DFT results

rock-salt TiC (space group Fm-3m), F on C's site
functional: r2SCAN meta-GGA
remark: not checked against measurements
relaxation volume ΔV_rel: 2.9 Å^3
strain derivative of the formation energy under tensile biaxial strain in the (001) plane: -73 meV/%
strain coefficient of the formation energy for uniaxial stress along [100], tension positive: -29 meV/%

P2* → 2 P* on Al/Sc-terminated Al3Sc(111)
functional: harmonic transition-state theory on rev-vdW-DF2
remark: this method missed its lab check on barriers
log10 of the forward rate constant in s⁻¹ at 200 °C: 8.0
log10 of the forward rate constant in s⁻¹ at 300 °C: 8.8
log10 of the forward rate constant in s⁻¹ at 400 °C: 9.4
log10 of the reverse rate constant in s⁻¹ at 300 °C, per site at unit coverages: 4.0